We ran PBEsol on mullite-type Bi2Al4O9 (biaxially strained by -2.25% in the (001) plane) and found that its mean electron effective mass is 0.56 m_e.
We ran PBEsol on ordered Ga0.25Al0.75P0.75As0.25 [R3m, #160] (+3% [0001] uniaxial strain, lateral dimensions fixed) and found that its mean electron effective mass is 0.33 m_e.
When LuNaSSe [I41md, #109] is calculated with r2SCAN+D3(BJ)-ATM, the mean electron effective mass is 0.36 m_e.
When ordered Ca0.5Sr0.5SnO3 [P4/mmm, #123] (at 4 GPa) is calculated with PBEsol, the mean electron effective mass is 0.22 m_e.
We ran mBJ on InVO4 [Cmmm, #65] and found that its mean electron effective mass is 1.17 m_e.
We ran r²SCAN on ordered Ga0.25Sc0.75N [P-43m, #215] and found that its mean electron effective mass is 0.36 m_e.
When ordered Mg0.5Cd0.5Te [P3m1, #156] (+4.5% [1-100]/[0001] shear strain) is calculated with PBE, the mean electron effective mass is 0.11 m_e.
When TiSiO4 [Cmmm, #65] is calculated with AM05, the mean electron effective mass is 0.81 m_e.
When alpha-SnCN2H5I3 [Amm2, #38] (-1.5% [010] uniaxial strain) is calculated with LDA (remark: doubtful: the gap is so narrow that the bands may be inverted), the mean electron effective mass is 0.14 m_e.
We ran GFN1-xTB (tight binding) on HfTi3O8 [Cmmm] (-0.75% biaxial strain in the (010) plane) (remark: doubtful) and found that its mean electron effective mass is 1.37 m_e.
When ordered Sn0.1Si0.4Ge0.5 [I-4, #82] (-0.8% [001] uniaxial strain) is calculated with LDA, the mean electron effective mass is 0.26 m_e.
We ran PBE on Sc2BiAlO6 [R3, #146] and found that its mean electron effective mass is 0.79 m_e.